| compound | symmetry | functional | volume per atom [Å³/atom] |
|---|---|---|---|
| LaCu2SbAs | P4/nmm | r²SCAN | 20.3 |
| calcium tungsten nitride Ca3WN3 | P63/m | r²SCAN | 18.0 |
| intermetallic La2YRh4Ga3 | P-4m2 | r²SCAN | 20.2 |
| intermetallic LaNi4Cu | Cmmm | r²SCAN | 14.2 |
| intermetallic Sc2Ir2Zn | C2/c | r²SCAN | 17.8 |
| RbNp2F8 | C2/m | r²SCAN | 15.8 |
| manganese gold iodide Mn2AuI8 | C2/m | r²SCAN+U+rVV10 | 38.7 |
| Pb4TeBr6 | Cm | r²SCAN+rVV10 | 31.2 |